Computed values

formula & space group & case & experimental value & theory & remark & result \\
\hline
CuNiHfO₄ & P4/nmm & - & - & r²SCAN+U & - & E_form -2.0 eV/atom \\
Ba₃Mo₂As₄ & P1̄ & - & - & DFT-r2SCAN & - & mass per unit volume 5.63 g cm⁻³; formation energy with respect to competing phases 133 meV/atom; cohesive energy per atom 4.05 eV/atom; DOS(EF) 0.24 per eV per atom \\
Ni₂Au & P3̄ & - & - & DFT-r2SCAN & - & cell volume per atom 13 Å³/atom \\
SrCoSb₂S₅ & P4/mbm & - & - & DFT-r2SCAN & - & cell volume per atom 23 Å³/atom \\
(121) Na₂NiCoO₄ surface & P2/c & - & - & DFT-r2SCAN & - & γ_surf 0.8 J m-2 \\
InNbRuS₅ & R3m & - & - & r²SCAN+rVV10 & the magnetic order is undecided & magnetic moment 0.0 μB/atom \\
Cs₈Cu₆ReF₁₈ & Fm3̄m & - & - & r²SCAN+U & - & theoretical direct band gap 3.09 eV \\
TaVFe2SnSb & P-4m2 & - & - & DFT-r2SCAN & - & E_form 0.0 eV/atom \\
K7P3 & P63/mmc & no spin & - & r²SCAN+rVV10 & - & cell volume per atom 32 Å³/atom \\
Y9C & P63/mmc & - & - & DFT-r2SCAN & - & cell volume per atom 31 Å³/atom \\
KNa₂AcBi₂Se₆ & C2/m & - & - & DFT-HSE06 & - & theoretical energy band gap 2.7 eV \\
Co₂SiO₄ & I4̄2d & - & Co2SiO4 (Pnma): density = 4.63 g/cm³ & DFT-HSE06 & - & theoretical direct band gap 4.26 eV; mass per unit volume 4.33 g cm⁻³; formation energy with respect to competing phases -16 meV/atom \\
V₇Mn₅C₄ & P4/mmm & - & - & DFT-PBEsol & - & cell volume per atom 10 Å³/atom \\
Na₂HfS₃ & Cmcm & - & - & DFT-HSE06 & - & E_form -1.5 eV/atom \\
LaNi₂Au₃Sb₄ & R3̄m & - & - & r²SCAN+rVV10 & - & cell volume per atom 23 Å³/atom \\
(001) LiTa₃N₄ surface & Pmma & - & - & DFT-r2SCAN & - & work function φ 3.8 eV \\
Sr₃GaO₂ & Pmmn & - & - & DFT-r2SCAN & - & E_form -2.1 eV/atom \\
AuVSe₃ & P1̄ & - & - & r²SCAN+rVV10 & - & cell volume per atom 25 Å³/atom \\
Ca₄TiO₅ & Cmcm & - & - & r²SCAN+U & - & site magnetic moment (max.) 1.20 Bohr magnetons; μ_0M_s 0.00 T; energy change from FM to the most stable non-FM ordering -235 meV per magnetic atom \\
Rh₂OS₂ & Pbcn & - & - & PET-MAD, harmonic, on a structure that the potential relaxed and DFT didn't & - & minimum optical mode frequency at Γ from a machine-learning force field (MLFF, imaginary modes negative) 117 cm^-1; highest zone-centre mode wavenumber from an ML force field neglecting LO/TO splitting 502 cm^-1; MLIP-predicted frequency of the softest cell-doubling mode (negative for an unstable mode) 67 cm^-1; most negative phonon frequency (MLIP, 0 if no imaginary modes) 0 cm^-1; highest phonon frequency from a machine-learned interatomic potential 502 cm^-1; mean phonon frequency ⟨ω⟩ (MLIP) 304 cm^-1 \\
Mn₂Si₃O₈ & P1̄ & - & - & DFT-HSE06 & - & theoretical energy band gap 3.3 eV \\
BiAl3O6 & R-3 & - & - & DFT-HSE06 & - & theoretical direct band gap 4.65 eV \\
(211) Ni₃SiH surface & Pm3̄m & non-spin-polarized & - & DFT-r2SCAN & - & work function φ 4.8 eV \\
LaTa₂NbN₆ & P2₁/c & - & - & DFT-HSE06 & - & cell volume per atom 13 Å³/atom \\